Computed values

compound	case	method	remark	Bader charge of the reacting B atom at the transition state [e]
α-cristobalite SiO2(101) surface with 4.9 single silanol groups/nm²	reaction O-BH2* + H2O → O-BH(OH)* + H2 (co-reactant's ligand exchange; following O-H* + BH3 → O-BH2* + H2; the grafted B is bonded to one O of the surface), simulation cell of area 1.63 nm²	r2SCAN+rVV10	charges from the smooth valence density	2.12
hydroxylated monoclinic-phase HfO2(-111) at 2.3 terminal plus 2.3 bridging OH per nm²	reaction O-H* + BH3 → O-BH2* + H2 (first ligand exchange), simulation cell of area 1.31 nm²	r2SCAN+rVV10	other bonds change too; charges from the smooth valence density	1.99